Computed values

When K2Cu3MgF12 (R-3m) is calculated with DFT (r2SCAN), the Bader partial charge averaged over K sites is 0.94 e, the Bader partial charge averaged over Cu sites is 1.68 e, the Bader partial charge averaged over Mg sites is 1.79 e and the Bader partial charge averaged over F sites is -0.73 e.
We ran DFT (r2SCAN) on KC₃O₅N₄H (P1̄) and found that its Bader partial charge averaged over K sites is 0.90 e, its Bader partial charge averaged over C sites is 1.10 e, its Bader partial charge averaged over O sites is -0.60 e, its Bader partial charge averaged over N sites is -0.35 e and its Bader partial charge averaged over H sites is 0.19 e.
We ran DFT (r2SCAN) on LaNi2Zn (Pmmn) and found that its Bader partial charge averaged over La sites is 1.37 e, its Bader partial charge averaged over Ni sites is -0.61 e and its Bader partial charge averaged over Zn sites is -0.15 e.
We ran r²SCAN+rVV10 on Cs₂ReBr₅F (I4mm) and found that its Bader partial charge averaged over Cs sites is 0.86 e, its Bader partial charge averaged over Re sites is 1.68 e, its Bader partial charge averaged over Br sites is -0.54 e and its Bader partial charge averaged over F sites is -0.69 e.